Computed values

| Compound | Space group | System | Theory | Remark | Result | expt. |
|---|---|---|---|---|---|---|
| intermetallic Zr4NiAg | P4/mcc, no. 124 | - | EAM (force field) | - | min. optical phonon freq. at Γ (imag. as negative) 69.82 cm^-1 | - |
| calcium platinum copper phosphide Ca2Pt7CuP3 | I-4m2, no. 119 | V_Pt^0 (site 3 of 4), periodic cell with 26 atoms | r²SCAN+SOC | - | density of states within about 0.4 eV of the Fermi energy 0.411 states/eV per atom | - |
| Hg2SeTe | I-42d | (110) surface, 9.0 Å film | WC | - | EA 4.3 eV | - |
| ordered Ti2Mo0.5W0.5SeTe5 | Cm, no. 8 | - | rVV10 | - | volume per atom 27 Å³ per atom | - |
| intermetallic MgCoZn11 | P-1, no. 2 | V_Zn^0 (next to 1 Co, 2 Mg and 9 Zn), periodic cell with 26 atoms | r2SCAN | - | density of states within about 0.4 eV of the Fermi energy 0.325 states/eV per atom | - |
| Mg5Zn3 | C2/m | Sn substituting for Zn (next to 8 Mg and 4 Zn), 1 in 12 | TM | doubtful: it includes the strain energy of another functional's geometry | substitution energy 0.0 eV | - |
| iron aluminum germanide Fe6AlGe | P-6m2, no. 187 | V_Fe^0 (site 1 of 2), periodic cell with 24 atoms | r2SCAN | - | density of states within about 0.4 eV of the Fermi energy 0.603 states/eV per atom; spin polarization near EF -41.16 %; net magnetic moment of the simulation cell (spin only) 43.25 μ_B; highest spin magnetic moment among all atomic sites 2.752 μ_B | - |
| WFePt2 | P4/mmm | - | HSEsol | - | calculated electronic band gap 0.0 eV | - |
| intermetallic MgScNi (101) | P4/mmm, no. 123 | 9.1 Å thick film | vdW-DF2 | doubtful: it includes the strain energy of another functional's geometry | surface energy γ 1.2 J/m² | - |
| CsK2OsO4 | I-4m2 | - | r2SCAN | - | density of states within about 0.4 eV of the Fermi energy 0.353 states/eV per atom; spin polarization near EF 98.56 % | - |
| manganese nickel fluoride MnNiF6 | R-3, no. 148 | (11-20) face, 9.9 Å thick film | LDA+U | - | magnetic moment per atom 0.6 Bohr magnetons per atom | - |
| Cu3SnO4 | I4mm | - | RPA@r²SCAN | - | ΔEf -0.7 eV atom⁻¹ | - |
| SbSe2 | C2/m, no. 12 | - | rVV10 | - | volume per atom 29 Å³ per atom | - |
| HfZr2Rh2NiAl3 | Amm2 | (010) surface, 12.1 Å film | vdW-DF3-opt1 | - | density of states within about 0.2 eV of the Fermi energy 0.770 states/eV per atom | - |
| yttrium rhodium nickel boride YRh2NiB | P2/m, no. 10 | C_B, 1 out of 6 | r2SCAN | - | lattice parameter a 3.969 Å; lattice parameter b 4.178 Å; cell length c 4.178 Å; mean dopant–neighbour distance over the 6 closest atoms 2.014 Å; volume change per atom -0.174 % | - |
| Ti3V3C5N | P4/mmm, no. 123 | - | r2SCAN | - | density of states within about 0.4 eV of the Fermi energy 0.448 states/eV per atom; spin polarization near EF 13.72 %; highest spin magnetic moment among all atomic sites 0.663 μ_B | - |
| scandium vanadium oxide ScVO4 | Cmcm, no. 63 | Ti_V, 1 out of 6 | vdW-DF-C09 | - | net magnetic moment of the simulation cell (spin only) 1 μ_B; highest spin magnetic moment among all atomic sites 0.238 μ_B | - |
| AgHS | Ama2, no. 40 | - | HSE12s | - | calculated electronic band gap 2.2 eV | - |
| TlBr | Cmcm | - | r²SCAN+rVV10 | - | ΔEf -1.1 eV atom⁻¹ | TlBr (Pm-3m): formation enthalpy = -172.7 kJ/mol (298 K) |
| HfTaCN (11-20) | P3m1, no. 156 | 4.6 Å thick film | r2SCAN | - | work function Φ 4.0 eV | - |
| La4MnOSe6 | P63mc | Sb substituting for Se (5-fold site), 1 in 12 | r2SCAN | - | substitution energy 2.7 eV | - |
| CuSn4 | P4/nbm | (100) surface, 12.6 Å film | HSE06 | doubtful: the cells may differ in a second way, such as a distortion that only some of them made, so their differences needn't come from the stated change | work function Φ 4.1 eV | - |
| HfZrTiS3Se3 | Cm, no. 8 | - | HSE06+D3 | - | calculated electronic band gap 0.9 eV | - |
| hafnium titanium aluminum carbide Hf2Ti3Al2C3 | R3m, no. 160 | - | v2-sregTM | - | density of states within about 0.4 eV of the Fermi energy 0.328 states/eV per atom | - |